Calculations on the (100) face of ordered Cs₀.₅Li₀.₅Cl (space group P4/nmm, no. 129) (film thickness 12.1 Å) with r²SCAN yield an electron affinity of 0.83 eV.
Calculations on a substitutional Ga impurity at the Zn site in ZnSeO₃ (space group Pnma, no. 62) (site fraction 1/8) with r²SCAN (remark: doubtful: a missing or small moment may come from starting with too little spin, or none) yield a mean distance from the doped site to its 6 nearest neighbours of 2.205 Å.
Calculations on a substitutional O impurity at the N site (site 1 of 3) in VW₅N₆ (space group P-6m2, no. 187) (site fraction 1/24) with GGA-PBEsol yield a substitution energy of -0.07 eV.
With r²SCAN, we obtain for a neutral Cu interstitial in CaCu₂Zn₉ (space group P6/mmm, no. 191) (36-atom supercell) a largest shift of a host atom of 1.072 Å.
With r2SCAN+rVV10, we obtain for the (10-10) face of MnGe (space group P6/mmm, no. 191) (film thickness 15.9 Å) a density of states within about 0.2 eV of the Fermi level of 0.397 states/eV per atom, a spin polarisation near the Fermi level of -7.58 % and a largest spin moment on one atom of 3.161 μB.
With vdW-DF2, we obtain for Zr6RhAs2 (space group P31m) a density of states within about 0.4 eV of the Fermi level of 0.854 states/eV per atom.
Calculations on the (010) face of ordered Sr₀.₅Ca₀.₅O₂ (space group C2/m, no. 12) (film thickness 4.7 Å) with vdW-DF3-opt1 (remark: doubtful: it includes the strain energy of another functional's geometry) yield a surface energy of 0.75 J/m².
Calculations on a substitutional Pt impurity at the Cu site in CsCu₃O₂ (space group P-3m1, no. 164) (11.1% Pt substitution) with SCAN+rVV10 yield a net spin moment of the cell of 0.986 μB and a largest spin moment on one atom of 0.294 μB.